{"compound": "Yb2MnFeO6", "space_group": "No. 14", "method": "DFT-r2SCAN", "energy gain of the most stable altermagnetic configuration over the lowest non-altermagnetic one [meV per magnetic atom]": -40.1}
{"compound": "TiTcO4", "space_group": "P21/c", "method": "r²SCAN+U", "energy gain of the most stable altermagnetic configuration over the lowest non-altermagnetic one [meV per magnetic atom]": -9.9}
{"compound": "Li5CoO4", "space_group": "Aea2", "method": "r²SCAN+U", "energy gain of the most stable altermagnetic configuration over the lowest non-altermagnetic one [meV per magnetic atom]": -6.4}
{"compound": "MnScO3", "space_group": "No. 9", "method": "DFT-r2SCAN", "energy gain of the most stable altermagnetic configuration over the lowest non-altermagnetic one [meV per magnetic atom]": -32.2}
{"compound": "pseudobrookite iron(III) titanate", "method": "r²SCAN+U", "energy gain of the most stable altermagnetic configuration over the lowest non-altermagnetic one [meV per magnetic atom]": -89.9}
{"compound": "SrMn2Co2Al2Sn2", "space_group": "No. 99", "method": "DFT-r2SCAN", "energy gain of the most stable altermagnetic configuration over the lowest non-altermagnetic one [meV per magnetic atom]": -18.6}
{"compound": "MnPdGa", "space_group": "No. 194", "method": "DFT-r2SCAN", "energy gain of the most stable altermagnetic configuration over the lowest non-altermagnetic one [meV per magnetic atom]": -75.7}
{"compound": "NbVSiO5", "space_group": "No. 15", "method": "r²SCAN+U", "energy gain of the most stable altermagnetic configuration over the lowest non-altermagnetic one [meV per magnetic atom]": -9.8}